{"compound": "monoclinic HfO₂", "system": "Si_Hf–Ca_Hf, charge state -2, C1 symmetry", "method": "PBEsol at r²SCAN's lattice", "remark": "the structure may be metastable in r2SCAN", "average Si–O bond length over 3 bonds to the defect Si [Å]": 1.663}